crystal & case & theory & remark & indium-115 quadrupolar coupling C_Q [MHz] \\
\hline
a-InGaZnO$_4$ (cooling rate 3 K/ps) & In atom (bonded to 6 O at 2.15 to 2.31 Å), defect-free, quenched sample 1 & HSE06 on r2SCAN geometries & such values missed their lab check, which had only other elements; a learned potential made the glass; the sign means little, as η is near 1 & -193 \\